Computed values

I3BrCl4 in #6 by rVV10 → mean distance from I to its nearest neighbour 2.513 Å, mean distance from Br to its nearest neighbour 2.328 Å